Computed values

## Ir(CH₂CHCH₂)(CO)₃/Ir(100) adsorption system
rev-vdW-DF2 results
shortest bond from adsorbate Ir to surface Ir: 2.74 Å
shortest bond from adsorbate C to surface Ir: 2.00 Å
longest C-C bond length within the adsorbate: 1.49 Å
longest Ir-C bond length within the adsorbate: 2.17 Å
longest C-O bond length within the adsorbate: 1.18 Å